{"formula": "wurtzite AlN", "case": "S_N–S_N complex, most stable geometry for each charge state", "xc": "DFT-HSE06", "remark": "the pair may not be bound; its two charges lie on unlike sites or axes; not checked against measurements", "transition level above the valence band top at a hydrostatic volume change of -1.5% (+1/0) [eV]": 5.056, "transition level above the valence band top at a hydrostatic volume change of +1.5% (+1/0) [eV]": 4.992, "transition level above the valence band top at -2% biaxial strain in the (001) plane (+1/0) [eV]": 5.122, "transition level above the valence band top at +2% biaxial strain in the (001) plane (+1/0) [eV]": 4.851, "transition level above the valence band top at -1% strain under uniaxial stress along [100] in the most favourable orientation (+1/0) [eV]": 5.024, "transition level above the valence band top at +1% strain under uniaxial stress along [100] in the most favourable orientation (+1/0) [eV]": 4.960}